Calculated properties

r2SCAN+rVV10 predicts that aniline adsorbed on hydroxylated anatase TiO2(001), with 4.7 terminal OH per nm² (molecular adsorption, coverage 0.78 nm⁻²) (remark: the real surface's reconstruction is left out) has an energy cost of deforming the surface to its adsorbed geometry of 0.47 eV, an adsorbate strain energy (distortion/interaction analysis) of 0.05 eV, an adsorbate-surface interaction energy E_int at the adsorbed geometry of -1.59 eV and a dispersion component of the adsorption energy from the nonlocal correlation functional of -0.43 eV.
r2SCAN+rVV10 gives hexafluorobutadiene adsorbed on Si(110), with one H on each top Si atom (molecular adsorption, coverage 0.80 nm⁻²) an energy cost of deforming the surface to its adsorbed geometry of 0.00 eV, an adsorbate strain energy (distortion/interaction analysis) of 0.00 eV, an adsorbate-surface interaction energy E_int at the adsorbed geometry of -0.33 eV and a dispersion component of the adsorption energy from the nonlocal correlation functional of -0.24 eV.
r2SCAN+rVV10 predicts that TiCl4/α-Al2O3(1-102), hydroxylated (terminal OH: 4.1 nm⁻², bridging OH: 4.1 nm⁻²) (molecular adsorption, coverage 0.82 nm⁻²) (remark: a bond of the surface opens) has an energy cost of deforming the surface to its adsorbed geometry of 2.45 eV, an adsorbate strain energy (distortion/interaction analysis) of 3.18 eV, an adsorbate-surface interaction energy E_int at the adsorbed geometry of -8.22 eV, a dispersion component of the adsorption energy from the nonlocal correlation functional of -0.63 eV, a zero-point vibrational energy difference upon adsorption of 0.05 eV and a highest harmonic ν̃ of the adsorbate of 418 1/cm.
r2SCAN+rVV10 predicts that AlMe3 adsorbed on bare α-quartz SiO2(0001), closed by siloxane bridges (coverage 0.70 per nm², intact) has an energy cost of deforming the surface to its adsorbed geometry of 0.06 eV, an adsorbate strain energy (distortion/interaction analysis) of 0.12 eV, an adsorbate-surface interaction energy E_int at the adsorbed geometry of -0.75 eV and a dispersion component of the adsorption energy from the nonlocal correlation functional of -0.31 eV.